Simulation summary

We ran DFT-HSE06 on ZnPdZr4 [Cmmm] and found that its incompressibility is 115 GPa. When Zn3Be2S4Se [I-4m2] is calculated with vdW-DF2, the formation energy from the elements is -0.99 eV/atom. We ran DFT-HSE06 on Ti2TaWN4 [I4/mmm] and found that its theoretical energy gap is 0.00 eV. We ran DFT-PBEsol on Hf2TiB6 [P6/mmm] and found that its intrinsic resistivity at 300 K is 5.7 μΩ·cm. When Ru2FePd5 [I4/mmm] is calculated with BEEF-vdW (remark: not the ground state), the average volume per atom is 14.9 Å3/atom. We ran PET-MAD-S 1.6 (machine-learned potential) on VRu2Cd [Fm-3m] (at 10 GPa) and found that its average volume per atom is 14.1 Å3/atom. When HfIr2Si2 [I4/mmm] is calculated with RPA@r2SCAN, the formation energy from the elements is -0.79 eV/atom. When HfRhNiCu [Pmmm] is calculated with MACE-MPA-0 (machine-learned potential), the average volume per atom is 14.1 Å3/atom.